Simulation summary

r²SCAN+rVV10 run on a-SiO2 with an areal fluorine density of 4.1×10¹⁴ cm⁻², ligand transfer F* + SiCl4 → Cl* + SiFCl3, which hands Cl to a top Si atom (originally bonded to 3 O and 1 F), surface area of 1.45 nm² per cell (remark: not checked against measurements; one patch of a glass that a learned potential made) finished: adsorption energy of the unreacted molecule (negative = exothermic) = -0.53 eV, net reaction energy including product desorption, relative to the separated reactants = 0.03 eV, E(adsorbed products) − E(separated reactants) = -0.13 eV, product desorption energy = 0.16 eV
DFT-r2SCAN run on Al2O3 (R-3c), α-Al2O3 structure type, uniaxial deformation normal to the (11-20) plane, no Poisson relaxation finished: d(Al–O) of the most stretched bond at tensile strain ε = 0% = 1.855 angstrom, d(Al–O) of the most stretched bond at tensile strain ε = 1.2% = 1.871 angstrom, d(Al–O) of the most stretched bond at tensile strain ε = 3% = 1.896 angstrom, d(Al–O) of the most stretched bond at tensile strain ε = 6% = 1.944 angstrom, d(Al–O) of the most stretched bond at tensile strain ε = 9% = 2.001 angstrom, d(Al–O) of the most stretched bond at tensile strain ε = 12% = 2.069 angstrom
DFT-r2SCAN run on amorphous InGaZnO4 of low density (5.53 g/cm³), Zn atom (bonded to 4 O; 3.59 Å from the defect) at an O vacancy (charge 0; the missing O was bonded to 2 In and 2 Zn; nearest metals In at 1.6 Å, In at 1.9 Å, Zn at 2.4 Å, Zn at 3.1 Å and Ga at 3.6 Å) (remark: not checked against measurements; a learned potential made the glass; with the core hole its sign may differ) finished: initial-state Zn 1s core-level binding energy shift relative to the Zn average in the defect-free film = 0.57 eV, ΔE_B(Zn 1s, initial state) with respect to the same site in the defect-free cell = 0.21 eV
HSE06 on r²SCAN+rVV10 geometries run on perovskite CaTiO3 with 5 Sn for Ti in 8 formula units, one quasi-random cell, stress-free, space group P1 (remark: not checked against measurements) finished: calculated band gap = 4.78 eV
DFT-r2SCAN run on NiSi2 (Fm-3m), unsupported (100) film with a thickness of 1.26 nm, made, 9 atomic planes, top and bottom surfaces terminated by silicon (remark: not checked against measurements) finished: E − E_bulk per atom (0 K, μ of excess atoms set to that of diamond-cubic Si) = 0.213 eV per atom, excess energy per unit nominal surface area at 0 K with diamond-structure silicon as the reference for surplus atoms = 1.65 J m⁻²
harmonic transition-state theory on optB88-vdW//rev-vdW-DF2 run on decomposition of surface-bound CH3CH2OH to surface-bound CH2CH2OH and H on Rh(111) with 9.9 coadsorbed CO per nm², in-plane cell area 1.01 nm² (remark: the same calculation in rev-vdW-DF2 missed its lab check on clean surfaces' barriers) finished: log10(k_f/s⁻¹) at 200 °C = 1.3, log10(k_f/s⁻¹) at 300 °C = 3.2, log10(k_f/s⁻¹) at 400 °C = 4.6, 300 °C reverse rate constant per site at unit coverages, log10(k/s⁻¹) = 9.3
DFT-r2SCAN run on B3-type GaN with Yb at 16.7% cation-site occupancy, zero stress, one Ga40Yb8N48 special quasirandom structure (SQS) (remark: not checked against measurements) finished: unit-cell parameter a = 4.607 angstrom
r²SCAN+rVV10 run on P4mm PbTiO3(001) ferroelectric capacitor with VO2-terminated SrVO3(001) top and bottom electrodes in short circuit, 17 cation planes with PbO outermost, SrVO3 (Pm-3m perovskite) strained to the film's in-plane cell, sharp-interface monodomain model (remark: not checked against measurements; carriers spilled into the film in r2SCAN+rVV10, so barriers and fields reflect a pinned band edge, not the interface) finished: zero-field P_⊥ of the film-center structure = 73.8 μC cm⁻², D at the film center = 71.7 μC cm⁻²
HSE06-D3(BJ)//r²SCAN+rVV10 run on bulk LaF3 (P-3c1), etch reaction LaF3(s) + 2 HNMe2(g) → LaF(NMe2)2(g) + 2 HF(g) (remark: only r2SCAN+rVV10 has a lab check's verdict) finished: overall reaction energy per removed atom = 7.29 eV
rev-vdW-DF2 run on Ta on W's site beside a vacancy of S in free-standing monolayer 2H-WS2 (remark: not checked against measurements) finished: binding energy (neutral defects, positive if bound) = 0.04 eV
DFT-r2SCAN run on amorphous In-Ga-Zn oxide (In:Ga:Zn = 5:1:3), In atom (bonded to 6 O; 2.38 Å from the defect) at an O vacancy (charge +2; the missing O was bonded to 4 In; nearest metals In at 2.2 Å, In at 2.4 Å, In at 2.4 Å, In at 2.4 Å and Zn at 3.6 Å) (remark: such values missed their lab check, which had only other elements; a learned potential made the glass) finished: ¹¹⁵In quadrupole coupling C_Q (eQV_zz/h) = 181 MHz, EFG asymmetry parameter η = 0.16
optB88-vdW//rev-vdW-DF2 run on Ti(CH3)Cp adsorbed on N/Ti-terminated TiN(100) (remark: the same calculation in rev-vdW-DF2 missed its lab check) finished: E_form (ref. Ti(s), CH4(g), H2(g)) = 4.47 eV